Computed values

## clean RuAl(110) surface, C atom (in C10H9Ru; bonded to H, 2 C and Ru, and to Ru of the surface) of reacted RuCp2 (split into C10H9Ru (on Al and Ru) and H (on Ru)), coverage 1.00 per nm²
r2SCAN+rVV10 results
remark: other products may be lower
C–H bond length: 1.11 Å
minimum C–C bond length: 1.43 Å
longest C-C bond distance: 1.46 Å
C–Ru bond length: 2.24 Å
C–Ru(surf) bond length: 2.38 Å
vertical position with respect to the top non-H surface atom prior to adsorption: 2.4 Å

## hydroxylated monoclinic ZrO2(-111), with 4.5 bridging OH per nm², carrying the product of O-H* + Ru(tmm)(CO)3 → O-Ru(CO)3(tmm·H)*, reaction Ru(CO)3(tmm·H)* + H2 → RuH(CO)3(tmm·H)* + H* (with that H on an atom that held the fragment), 1.33 nm² cell
r2SCAN+rVV10 results
remark: not checked against measurements; the reference surface relaxed to a lower form; the surface rearranged as it relaxed
energy of the transition state with respect to the separated reactants: 1.07 eV
reaction energy with the products still adsorbed, referenced to the separated reactants: -0.57 eV

## CCHC(C)O on Ru(10-15)
r2SCAN+rVV10//rev-vdW-DF2 results
remark: the same calculation in rev-vdW-DF2 missed its lab check
formation energy relative to CH4(g), H2O(g) and H2(g): 4.25 eV

## β-silicon nitride, Pt_Si, in its lowest form at each charge
HSE06 results
remark: the supercell may bias an open shell's anisotropy; not checked against measurements
lowest principal elastic dipole moment at charge -1 and EF = Ev (positive sign: defect expands the lattice): -0.7 eV
middle principal elastic dipole moment at charge -1, Fermi level at VBM (sign convention: positive expands the crystal): 13.3 eV
largest eigenvalue of the defect force-dipole tensor at charge -1, with the Fermi level at the valence band edge (positive when the defect expands the lattice): 24.5 eV

## aqueous half-reaction [Ir(OH)5(H2O)]⁻ + e⁻ ⇌ [Ir(OH)5(H2O)]²⁻
ωB97M-V/SMD//B3LYP-D4 with no outer waters and a literature proton hydration energy results
remark: this method missed its lab check; the method's mean absolute error on like measurements is 0.49 V
E° vs SHE: -0.36 V

## bare, siloxane-bridged (0001) surface of α-quartz SiO2, reaction MeOH → OMe* + H* (dissociative adsorption), 1.44 nm² cell
rev-vdW-DF2//r2SCAN+rVV10 results
remark: r2SCAN+rVV10 missed its lab check on barriers; a higher saddle may lie on the way; may be largely strain; the saddle covers only part of the step; the saddle may be that of another motion
activation energy from the adsorbed state: 1.59 eV
barrier height measured from the separated reactants: 1.36 eV

## the Al vacancy on Al-terminated D022 Al3Hf(112), top atoms shifted to the lowest form found in the cut's own cell
RPBE results
remark: the same calculation in r2SCAN missed its lab check on pure metals' adatoms; its lowest form is Hf vacancy plus Hf on Al's site
migration barrier along [11-1]: 1.75 eV
E_f + Em, diffusion ∥ [11-1], stoichiometric, 300 °C: 2.61 eV
transition-state energy above the lowest-lying metastable state on the migration path along [11-1]: 1.36 eV
migration energy perpendicular to [11-1]: 0.82 eV
Arrhenius activation energy for diffusion (formation + migration) at right angles to [11-1], stoichiometric material at 300 °C: 1.69 eV
diffusion barrier across [11-1] measured from the lowest-energy metastable state on the pathway: 0.44 eV

## gas-phase dissociative electron attachment e⁻ + ZnEtF → ZnF⁻ + C2H5
ωB97M-V//ωB97X-D3(BJ) results
remark: not checked against measurements
thermochemical threshold Eth(0 K): 1.04 eV

## formation of AlI2* and I* from AlI3* on the Al/Ni-terminated NiAl(110) slab with Al preadsorbed at an areal density of 12.8 nm⁻², 0.94 nm² cell
r2SCAN+rVV10//rev-vdW-DF2 results
remark: the same calculation in rev-vdW-DF2 missed its lab check on clean surfaces' barriers
transition-state energy relative to the adsorbed reactant: 0.33 eV
ETS − E(gas-phase reactant): -1.48 eV

## interstitial O in amorphous In-Ga-Zn-O with an In:Ga:Zn atomic ratio of 3:2:1, charge -1, with O bonded to Zn at 2.04 Å, In at 2.14 Å, In at 2.18 Å
r2SCAN results
remark: a learned potential made the glass
net Bader charge of that oxygen atom: -1.07 e

## Pca2₁ ZrO2 with Y on 3.12% and Nb on 3.12% of the cation sites, stress-free, one quasi-random Zr30YNbO64 cell, lowest unconstrained path found for polarization reversal in 32 formula units
r2SCAN results
remark: not checked against measurements
polarization switching barrier: 31.8 meV per formula unit

## a-WO3 with 4.1 OH/nm² (W native oxide model), reaction OH* + AcOH → OAc* + H2O (AcOH = acetic acid), 1.46 nm² cell
rev-vdW-DF2//r2SCAN+rVV10 results
remark: not checked against measurements; one patch of a glass that a learned potential made
ΔEr for non-interacting reactants going to non-interacting products: -0.17 eV

## atomistic model 3 of SiO2 on the (001) surface of silicon, Si atom (bonded to 1 P at 2.30 Å and 3 Si at 2.36 to 2.41 Å; bonded to the added P; 2.1 Å into the Si from the interface) at a Si dangling bond (backed by three Si, a centre of the Pb family) with P in place of the Si (charge 0; 0.8 Å into the Si from the interface) in a stack
HSE06 ΔSCF results
remark: atoms' shifts narrowly missed their lab check; one small model of the interface; the frozen core made Si's shifts 12% too large in test molecules
Si 2p binding energy shift with respect to the average in the interior of defect-free silicon: 0.34 eV

## In-Zn-O in the amorphous phase (In:Zn at. ratio 1:3), O atom (bonded to 1 In and 4 Zn at 1.98 to 2.29 Å), defect-free, quenched sample 2
HSE06 on r2SCAN geometries results
remark: such values missed their lab check; a learned potential made the glass
¹⁷O quadrupolar coupling constant C_Q: -1.75 MHz

## cluster of 6 copper atoms on the (100) face of silicon (2×1 reconstruction), with one OH and one H coadsorbed on every dimer and all OH lined up on one side of the row, unreacted with the surface
r2SCAN+rVV10 results
remark: this method missed its lab check; an atom lies within the surface; rests on an intact structure that is metastable against reacting with the surface; the flat form isn't level
energy of the heaped or upright form less the flat-lying form: -0.13 eV

## Pt2Si (I4/mmm)
r2SCAN + spin-orbit coupling results
remark: not checked against measurements
electron-phonon coupling constant λ: 0.281
λtr along the a axis: 0.178
c-axis transport electron–phonon coupling constant: 0.395
logarithmic average phonon frequency ω_log: 11.6 meV